{"compound": "LaPt5P", "space_group": "P4/mmm", "method": "BEEF-vdW", "V/N [Å^3/atom]": 17.9}